DFT results

Q: What does PBEsol give for TiVSi4 (Amm2) (-1.2% biaxial strain in the (010) plane)?
A: The V/N is 13.1 Å³ per atom.

Task: estimate the PBE result for SnSi7 (P-43m).
Answer: V/N 22.1 Å³ per atom

As measured, ZnSe (F-43m) has a band gap of 2.7 eV (bulk).
Task: estimate the GW (G0W0@PBEsol) result for zinc-blende ZnSe.
Answer: theoretical energy gap 2.31 eV

Q: What does vdW-DF2 give for Li4SiGeO6 (Cm)?
A: The V/N is 11.0 Å³ per atom.

Task: estimate the HSE03 result for an ultrathin sheet of SnSSe (in the unit cell of TiSSe) (remark: doubtful).
Answer: ionisation energy 5.02 eV

Q: What does WC give for an ultrathin sheet of thallium gallium ditelluride?
A: The theoretical energy gap is 0.65 eV.

Q: What does PBEsol give for GeHfO2S (P4/mmm)?
A: The E_form is -1.71 eV per atom.

Q: What does PET-MAD-S 1.6 (machine-learned potential) give for Ag2ZnSiH8 (P3m1)?
A: The V/N is 13.7 Å³ per atom.